Computed values

## alpha-quartz SiO2 in P3221, Ir on Si's site, charge -2, spin 1/2, about C1 symmetry, nucleus: O with 1 Si at 1.58 Å and 1 Ir at 2.05 Å, part of the defect, 2.05 Å from the atom with the most spin
r2SCAN on HSE06 geometries results
remark: the sign means little, as η is near 1
quadrupolar coupling constant χ of oxygen-17: -3.65 MHz

## CuAu-I ordered InGaAs2 in P-4m2, Be on Ga's site next to interstitial H, In and Ga in alternate (001) planes (the real alloy is mostly random), charge 0, Cs symmetry, local vibrational mode: the 2nd highest of 6
r²SCAN results
remark: the cell may be too small
mode kinetic energy fraction on the defect Be: 0.85
mode kinetic energy fraction on the defect H: 0.09
fractional contribution to the kinetic energy of the mode from one arsenic atom located 2.23 Å from the defect beryllium: 0.04
vibration angle of the defect's Be atom with respect to the c-axis: 38 degrees